Simulation summary

1. the reaction Mo((CH3)3CN)Cl2* → MoCl2* + (CH3)3CN* on Mo(110): harmonic transition-state theory on RPBE//rev-vdW-DF2 log10 of the backward rate constant in s⁻¹ (300 °C, per site at unit coverages) -2.8